First-principles data

Q: What does QSGW give for Mg4 Nb2 O9 (space group P-3c1)?
A: The Eg^dir (QSGW) is 7.25 eV.

Task: estimate the r2SCAN result for Cr1 F6 In3 (space group R-3).
Answer: bulk modulus B0 25 GPa

Q: What does r2SCAN give for the Ir3 Ti4 (107) surface (space group I4/mmm)?
A: The surface energy is 1.82 J/m².

Task: estimate the r2SCAN result for B1 La1 O5 Si1 (space group P3_1).
Answer: net magnetic moment μ 0.00 Bohr magnetons per atom

Task: estimate the r²SCAN+rVV10 result for Ba1 Bi1 In2 (space group Cmcm).
Answer: mean atomic volume 33.9 Å³/atom

Task: estimate the r2SCAN result for the Co2 Ga3 Mn1 (110) surface (space group P4/mmm).
Answer: E_vac − EF 4.69 eV

Q: What does G0W0 from r²SCAN (with r²SCAN's spin-orbit coupling added) give for Ga2 P2 Sr1 (space group R-3m)?
A: The calculated direct bandgap Eg,dir (G0W0 with SOC) is 1.12 eV and the calculated energy of the minimum direct gap above Eg in G₀W₀ with SO coupling is 0.42 eV.

When I1 Li1 O3 (P63) is measured, the bulk modulus is 33.53 GPa (hexagonal, 293 K, adiabatic, Hill average from single-crystal elastic constants, ultrasonic pulse).
Q: What does r²SCAN+U give for I1 Li1 O3 (space group P6_3)?
A: The bulk modulus B0 is 36 GPa.

Task: estimate the r²SCAN+rVV10 result for double perovskite LiBa2ReO6 (space group Fm-3m).
Answer: ΔHf -2.65 eV atom⁻¹

Q: What does r²SCAN with independent particles and G0W0's gap give for Cd1 Mg2 Te3 (space group Cc)?
A: The Abbe number (νd) is 13.2, the spread of the absorption onset energy E_onset between polarisations is 0.03 eV, the ion-clamped dielectric constant within the independent-particle approximation (IPA) is 5.27, the theoretical maximum solar cell efficiency for a film 30 nm thick is 0.507 % and the α(589 nm) is 0.00 per μm.

Q: What does r²SCANh give for Ge2 O6 Ti1 (space group C2/c)?
A: The mean atomic volume is 12.8 Å³/atom.

Task: estimate the r²SCAN, with independent particles result for Ir1 Mo1 O6 (space group P2_1/c).
Answer: extinction coefficient κ of the film at a wavelength of 365 nm 1.03 and n (film, λ = 365 nm) 1.88